| compound | symmetry | method | remark | highest zone-center phonon frequency [cm⁻¹] |
|---|---|---|---|---|
| Mo3SnSe8 | R-3, No. 148 | GGA-PBEsol | without LO-TO splitting | 241 |